Simulation summary

HSE06 run on zinc-blende Si0.5Ge0.5 (No. 216), boron–vacancy defect pair (B_Ge–Vac_Si), an ordered alloy, charge -1, spin 1, about C3v symmetry, nucleus: B with 3 Si at 2.04 Å, part of the defect, 4.22 Å from the atom with the most spin (remark: the ground state is unsure; in a test radical the isotropic part was over 25% off the all-electron value) finished: A(¹¹B) principal value (smallest in magnitude) = -0.14 MHz, boron-11 HFC principal value (second largest in magnitude) = -0.14 MHz, largest-magnitude principal value of the ¹¹B hyperfine tensor = -0.99 MHz, core-polarization correction to the ¹¹B Fermi-contact hyperfine coupling = -0.10 MHz